Simulation summary

formula & case & method & remark & result \\
\hline
aminated m-HfO$_{2}$(001) with 3.8 bridging NH$_{2}$/nm² and 3.8 bridging OH/nm² & O atom (bonded to C, and to 2 Hf of the surface) of intact adsorbed acetic acid, coverage 0.95 per nm² & PBEsol ΔSCF on r²SCAN+rVV10 geometries & its lab check passed, but had no case like this; the surface is metastable, as it has a lower form; at best metastable, as a reacted form is lower; a bond of the surface opens & O 1s binding energy (referenced to the vacuum level of the adsorbate-free surface, calibrated to one measured line) 536.03 eV; ΔE$_{B}$(O 1s) relative to the substrate line 1.21 eV \\
low-cristobalite SiO$_{2}$ (101) facet terminated by single silanols at 4.9/nm² & O atom (in C4H10AlO4; bonded to 2 O) of the adsorbed product of the step O-AlMe(OiPr)* + O3 → O-Al(OiPr)(OOOMe)* (earlier: AlMe2(OiPr) monomer binds at O-H and loses Me as CH4), coverage 0.61 per nm² & PBEsol ΔSCF on r²SCAN+rVV10 geometries & its lab check passed, but had no case like this; the product may have lower forms; less sure, as electrons probably drifted into a level that the hole pulls down & O 1s binding energy (referenced to the vacuum level of the adsorbate-free surface, calibrated to one measured line) 540.72 eV; ΔE$_{B}$(O 1s) relative to the substrate line 2.78 eV \\
Al$_{2}$O$_{3}$ (amorphous, 7.2 surface OH per nm²) & surface O atom (bonded to 3 Al; accepting an H bond from O; 2.9 Å below the adsorbate-free surface's top heavy atom) beside intact adsorbed SiHCl3, coverage 0.90 per nm² & r²SCAN ΔSCF on r²SCAN+rVV10 geometries & its lab check passed, but had no case like this; one small patch, and a learned potential made the glass; the surface is metastable, as it has a lower form; at best metastable, as a reacted form is lower; a bond of the surface opens & O 1s binding energy (referenced to the vacuum level of the adsorbate-free surface, calibrated to one measured line) 536.03 eV; ΔE$_{B}$(O 1s) relative to the substrate line 0.00 eV; O 1s initial-state shift vs. the substrate line -0.07 eV; final-state contribution to the O 1s core-level shift relative to the substrate peak 0.07 eV \\